DFT results

We ran a mean-field microkinetic model on r²SCAN+rVV10//rev-vdW-DF2 (worse than guessing on published processes) on thermal ALD of IrAl on Al/Ir-terminated IrAl(110) from Ir(EtCp)(cod), then Al(CH3)2Cl, then H2 (doses: 10 Pa for 2 s then 100 Pa for 10 s then 100 Pa for 10 s, with 5 s purges, cod: 1,5-cyclooctadiene) (remark: this model missed its lab check; the model has no sink for the precursor's carbon, so any that stays limits growth; saturation is unsure, as dense layers rebuild the surface; no growth of IrAl; that may be false, as this functional puts deposition too far uphill) and found that its net Al deposition per ALD cycle at 100 °C is 0.00 atoms/nm² and its net Ir deposition per ALD cycle at 100 °C is 0.00 atoms/nm².

When thermal ALD of CoAl on Al/Co-terminated CoAl(110) from Co(acac)3, then Al(CH3)3, then H2 (doses: 10 Pa for 2 s then 100 Pa for 10 s then 100 Pa for 10 s, with 5 s purges, acac: acetylacetonate) is calculated with a mean-field microkinetic model on optB88-vdW//rev-vdW-DF2 (worse than guessing on published processes) (remark: this model missed its lab check; the model has no sink for the precursor's carbon, so any that stays limits growth; no growth of CoAl, with solid C favoured; that may be false, as this functional puts deposition too far uphill; not yet steady), the net Al deposition per ALD cycle at 200 °C is 0.00 atoms/nm² and the net Co deposition per ALD cycle at 200 °C is 0.00 atoms/nm².

We ran a mean-field microkinetic model on r²SCAN+rVV10//rev-vdW-DF2 (worse than guessing on published processes) on thermal ALD of RuAl on Al-terminated RuAl(100) from [RuCl2(CO)3]2, then Al(CH3)3, then H2 (doses: 10 Pa for 2 s then 100 Pa for 10 s then 100 Pa for 10 s, with 5 s purges) (remark: this model missed its lab check; growth from the precursor alone may be false; the model has no sink for the precursor's carbon, so any that stays limits growth; no growth of RuAl, with solid C favoured; that may be false, as this functional puts deposition too far uphill) and found that its net Al deposition per ALD cycle at 100 °C is 0.00 atoms/nm², its net Ru deposition per ALD cycle at 100 °C is 0.00 atoms/nm², its net Al deposition per ALD cycle at 200 °C is 0.00 atoms/nm² and its net Ru deposition per ALD cycle at 200 °C is 0.00 atoms/nm².

When Al3Ti growth by thermal ALD on aluminum-terminated Al3Ti(110) from TiF4, then the aluminum precursor Al(N(CH3)2)3 and finally H2 (doses: 10 Pa for 2 s then 100 Pa for 10 s then 100 Pa for 10 s, with 5 s purges) is calculated with a mean-field microkinetic model on rev-vdW-DF2 (worse than guessing on published processes) (remark: this model missed its lab check; saturation is unsure, as dense layers rebuild the surface; no growth of Al3Ti, with solid TiC favoured; that may be false, as this functional puts deposition too far uphill), the net Al deposition per ALD cycle at 200 °C is 0.16 atoms/nm² and the net Ti deposition per ALD cycle at 200 °C is 0.080 atoms/nm².